First-principles data

compound, symmetry, theory, remark, formation enthalpy [eV/atom]
Ga4P3Bi, I-42m, r2SCAN meta-GGA, -, -0.3
KNaTlPO4, I-4, GGA-PBEsol, -, -2.0
In2GaSe2S, P3m1, rev-vdW-DF2, -, -0.5
CrTi₂HfN₄ (chromium titanium hafnium nitride), "R3m, No. 160", OFR2, doubtful: it includes the strain energy of another functional's geometry, -1.7
Ca3Hf2Se7, I4/mmm, DFT-LDA, doubtful: it includes the strain energy of another functional's geometry, -1.4
Pt-Cu-Al compound Pt₂Cu₂Al, "R3̄m, No. 166", WC, doubtful: it includes the strain energy of another functional's geometry, -0.1
V-Sn compound VSn₄, "I4̄2m, No. 121", r2SCAN meta-GGA, doubtful, 0.0
Ga₂AlNAs₂, "P3m1, No. 156", HSE06 hybrid DFT, doubtful: it includes the strain energy of another functional's geometry, -0.3
ThCuNO, P4/nmm, GGA-PBEsol, -, -1.7
Ag10Au2In3Bi, Pmmm, GGA-PBEsol, -, 0.0
Ni4VSi3, Cmm2, r2SCAN meta-GGA, -, -0.3
Ag₂ZnSiS₂Te₂, "C2, No. 5", PET-MAD-S 1.6 (machine-learned potential), -, -0.4